Calculated properties

Na6Cl5Br (P2/m, No. 10), neutral missing sodium atom (site 3 of 4), supercell of 24 atoms by PBE -> mean outward NN displacement Δr around the defect 0.041 Å, maximum atomic displacement in the host lattice 0.145 Å
PbSnO2 (P4/nmm, No. 129), 2D form, thickness 1 layer by PBE+D3(BJ) (remark: doubtful) -> ionization potential 4.28 eV
ThIrGa (P31m, No. 157), ruthenium substituting for iridium (next to 3 Ga and 6 Th), 1 out of 9 by PBEsol -> D(E) averaged from about 0.4 eV below to about 0.4 eV above EF 0.633 states/eV per atom
ZrNi4As2 (P42/mnm), (001) surface, 5.6 Å film by PBEsol -> mean nearest-neighbour distance 2.358 Å, slab thickness d between the centres of the outermost atoms 4.028 Å, minimum distance between any two atoms 2.258 Å